DFT results

compound	space group	system	theory	lattice constant a [Å]	lattice constant b [Å]	lattice constant c [Å]	mean distance from the doped site to its nearest neighbour [Å]	change in volume per atom [%]
monoclinic NbSe2Br2	C2/m	P(Se) center (site 1 of 2), sublattice concentration 1/20	r2SCAN+D3(BJ)	6.658	11.74	7.071	2.207	-0.241